RuO4 adsorbed on Si0.5Ge0.5(100)-(2×1), with one H on each dimer atom, coverage 0.82 per nm², reacted: split into RuO3 (on Ge and Si) and O (on Si), 1 Ru-O bond opened | HSE06-D3//r2SCAN+rVV10 (remark: not checked against measurements; one random arrangement of the alloy; other products may be lower) | reactive adsorption energy from the gas (negative if exothermic) -5.46 eV
hexafluorobutadiene adsorbed on TiN(111), with a full layer of O in the places of the next N, and H on one O in three, coverage 1.08 per nm², reacted: split into C4HF5 (with H from the surface, unbound) and HF (with H from the surface, unbound), 1 C-F bond opened | r2SCAN+rVV10 (remark: not checked against measurements; an idealized termination; other products may be lower) | reactive adsorption energy from the gas (negative if exothermic) -2.59 eV
NH on an amorphous SiO2 film surface with [OH] = 4.1 nm⁻², coverage 0.69 per nm², reacted: NH2 (with H from the surface, on O) | RPBE-D3//r2SCAN+rVV10 (remark: the same calculation in r2SCAN+rVV10 missed its lab check; one small patch, and a learned potential made the glass; the surface is metastable, as it has a lower form; other products may be lower) | reactive adsorption energy from the gas (negative if exothermic) -2.02 eV
ZnMe2 adsorbed on bare W(110), coverage 0.88 per nm², reacted: split into ZnCH3 (on W) and CH3 (on W), 1 Zn-C bond opened | vdW-DF2 (remark: the same calculation in r2SCAN+rVV10 missed its lab check; other products may be lower) | reactive adsorption energy from the gas (negative if exothermic) -1.44 eV
AlH3(NMe3) adsorbed on bare Mo(110), coverage 0.89 per nm², reacted: split into AlC3H11N (on Mo) and H (on Mo), 1 Al-H bond opened | vdW-DF2 (remark: the same calculation in r2SCAN+rVV10 missed its lab check; other products may be lower) | reactive adsorption energy from the gas (negative if exothermic) -2.43 eV
SnCl4 adsorbed on bare α-Al2O3(0001), coverage 0.73 per nm², reacted: split into SnCl3 (on Al and O) and Cl (on Al), 1 Sn-Cl bond opened | rev-vdW-DF2//r2SCAN+rVV10 (remark: not checked against measurements; other products may be lower) | reactive adsorption energy from the gas (negative if exothermic) -3.70 eV
SiH2I2 on an amorphous InGaZnO4 film surface with [OH] = 6.9 nm⁻², coverage 0.86 per nm², reacted: split into SiH2 (on O), I (on Zn) and I (on In), 2 I-Si bonds opened | RPBE-D3//r2SCAN+rVV10 (remark: not checked against measurements; one small patch, and a learned potential made the glass; the surface is metastable, as it has a lower form; other products may be lower) | reactive adsorption energy from the gas (negative if exothermic) -3.37 eV
RuO4 adsorbate on a bare silicon (100) substrate, p(2×2) buckled-dimer surface, coverage 0.85 per nm², reacted: 4 of its O on 1 Si, inserted into a surface bond, and in the surface 1 Si-Si bond opened | HSE06-D3//r2SCAN+rVV10 (remark: the same calculation in r2SCAN+rVV10 missed its lab check) | reactive adsorption energy from the gas (negative if exothermic) -9.09 eV
InMe3 adsorbed on Ge(100)-(2×1), with one Cl on each dimer atom, coverage 0.78 per nm², reacted: split into InC2H6Cl (with Cl from the surface, unbound) and CH3 (on Ge), 1 In-C bond opened | ωB97M-V//r2SCAN+rVV10 (remark: not checked against measurements; other products may be lower) | reactive adsorption energy from the gas (negative if exothermic) -2.02 eV
SiCl4 on the bare (111) surface of bixbyite Y2O3, coverage 0.52 per nm², reacted: split into SiCl3 (on O) and Cl (on Y), 1 Si-Cl bond opened | rev-vdW-DF2//r2SCAN+rVV10 (remark: not checked against measurements; other products may be lower) | reactive adsorption energy from the gas (negative if exothermic) -3.67 eV
acetic acid adsorbed on amorphous HfO2 with 6.7 F per nm², coverage 0.84 per nm², reacted: split into C2H3O2 (on Hf) and H (on O), 1 O-H bond opened | rev-vdW-DF2//r2SCAN+rVV10 (remark: not checked against measurements; one small patch, and a learned potential made the glass; the surface is metastable, as it has a lower form; other products may be lower) | reactive adsorption energy from the gas (negative if exothermic) -1.47 eV
atomic H adsorbed on GaAs(110), with one OH on each top Ga and one H on each top As, coverage 0.74 per nm², reacted: OH2 (with OH from the surface, unbound) | rev-vdW-DF2//r2SCAN+rVV10 (remark: not checked against measurements; the surface is metastable, as it has a lower form; other products may be lower) | reactive adsorption energy from the gas (negative if exothermic) -1.75 eV